r2SCAN+SOC gives AlGaNSb (Cc, no. 9) (remark: doubtful) a m_h* (harmonic average over directions) of 1.318 m_0.
HSE12 predicts that an Al substitutional on Sn (site 1 of 4) in ordered Sn0.5Ge0.125Si0.375 (R3m, no. 160) (1 of 16 replaced) has an electronic density of states near the Fermi level (within about 0.4 eV) of 0.092 states/eV per atom.
DFT-HSE06 predicts that a neutral vacant O site (site 4 of 7) in O7Ta2Th (P-1, no. 2) (pure-element reservoirs, 40-atom supercell) (remark: doubtful: it includes the strain energy of another functional's geometry) has an energy of formation of 6.18 eV.
DFT-HSE06 predicts that a P substitutional on Se (site 3 of 3) in MgSe (R3m, no. 160) (1 of 12 replaced) has a calculated widest band gap in the vicinity of the Fermi level of 2.525 eV, a calculated highest occupied to lowest unoccupied eigenvalue gap of 0.000 eV, a net μ_spin per cell of 1 Bohr magnetons and a largest atomic spin magnetic moment of 0.324 Bohr magnetons. In the lab, undoped MgSe (zinc blende, F-43m) shows a band gap of 4.05 eV (300 K).